Calculated properties

r2SCAN on HSE06 geometries gives interstitial Ta in 4H-SiC [P63mc] (4H polytype, charge +2, spin 1/2, about Cs symmetry, nucleus: Si with 3 C at 1.76 to 1.92 Å and 1 Ta at 2.26 Å, 2.26 Å from the atom with the most spin) (remark: the isotropic part lacks core polarization) an isotropic part of the ²⁹Si hyperfine tensor of 13.5 MHz and an anisotropic ²⁹Si hyperfine constant b (A∥ = a + 2b) of 3.56 MHz.
PBEsol on HSE06 geometries predicts that the Sb-P pair (Sb_{Si}–P_{Ge}) in zinc-blende SiGe (an ordered alloy, charge +1, spin 1/2, about C3v symmetry, nucleus: Si with 4 Ge at 2.40 Å, 10.25 Å from the atom with the most spin, mean of 3 alike) (remark: the isotropic part lacks core polarization) has an isotropic part of the ²⁹Si hyperfine tensor of -6.97 MHz and an anisotropic ²⁹Si hyperfine constant b (A∥ = a + 2b) of -0.69 MHz.
DD-PBE0 on HSE06 geometries gives the Cu interstitial in diamond cubic Si (charge 0, spin 1/2, about Td symmetry, nucleus: Si with 4 Si at 2.36 to 2.39 Å and 1 Cu at 2.71 Å, 2.71 Å from the atom with the most spin, mean of 6 alike) (remark: probably depends on the cell's size; the isotropic part lacks core polarization) an isotropic part of the ²⁹Si hyperfine tensor of -21.7 MHz and an anisotropic ²⁹Si hyperfine constant b (A∥ = a + 2b) of -0.18 MHz.
r2SCAN on HSE06 geometries predicts that interstitial Rh in β-Si3N4 [P63/m] (charge -2, spin 1/2, about C3h symmetry, nucleus: Si with 4 N at 1.73 to 1.75 Å, 3.08 Å from the atom with the most spin, mean of 6 alike) (remark: this charge is never the stable one; the isotropic part lacks core polarization) has an isotropic part of the ²⁹Si hyperfine tensor of 2.41 MHz and an anisotropic ²⁹Si hyperfine constant b (A∥ = a + 2b) of -0.30 MHz.
r2SCAN on HSE06 geometries predicts that vanadium (V, which isn't a vacancy) on Hf's site in HfSiO4 [I41/amd] (charge 0, spin 1/2, about D2d symmetry, nucleus: Si with 4 O at 1.63 Å, 2.94 Å from the atom with the most spin, mean of 2 alike) (remark: the isotropic part lacks core polarization) has an isotropic part of the ²⁹Si hyperfine tensor of -2.93 MHz and an anisotropic ²⁹Si hyperfine constant b (A∥ = a + 2b) of -0.68 MHz.
PBEsol on HSE06 geometries predicts that the O-Zr pair (Oᵢ–Zr_{Si}) in low quartz (SiO₂) (charge -1, spin 1/2, about C1 symmetry, nucleus: Si with 4 O at 1.59 to 1.63 Å, 2.92 Å from the atom with the most spin) (remark: the isotropic part lacks core polarization) has an isotropic part of the ²⁹Si hyperfine tensor of 1.40 MHz and an anisotropic ²⁹Si hyperfine constant b (A∥ = a + 2b) of -0.43 MHz.
HSE06 hybrid DFT predicts that Si on Ge's site next to a vacancy of Ge in rutile GeO2 [P42/mnm] (charge -2, spin 1, about C1 symmetry, nucleus: Si with 6 O at 1.76 to 1.81 Å, part of the defect, 5.4 Å from the atom with the most spin) (remark: the isotropic part lacks core polarization) has an isotropic part of the ²⁹Si hyperfine tensor of 12.4 MHz and an anisotropic ²⁹Si hyperfine constant b (A∥ = a + 2b) of -0.42 MHz.
HSE06 hybrid DFT gives the F-F pair (F_{O}–F_{O}) in sinoite (Si₂N₂O) (charge -1, spin 1/2, about Cs symmetry, nucleus: Si with 1 O at 1.64 Å and 3 N at 1.72 to 1.73 Å, 3.03 Å from the atom with the most spin, mean of 2 alike) (remark: this charge is never the stable one; the isotropic part lacks core polarization) an isotropic part of the ²⁹Si hyperfine tensor of -28.3 MHz and an anisotropic ²⁹Si hyperfine constant b (A∥ = a + 2b) of -1.66 MHz.
r2SCAN on HSE06 geometries predicts that the Sn-Si pair (Sn_{Hf}–Si_{Hf}) in monoclinic HfO₂ [No. 14] (charge +1, spin 1/2, about C1 symmetry, nucleus: Si with 4 O at 1.64 to 1.67 Å, part of the defect, 2.84 Å from the atom with the most spin) (remark: the isotropic part lacks core polarization) has an isotropic part of the ²⁹Si hyperfine tensor of 17.3 MHz and an anisotropic ²⁹Si hyperfine constant b (A∥ = a + 2b) of -0.56 MHz.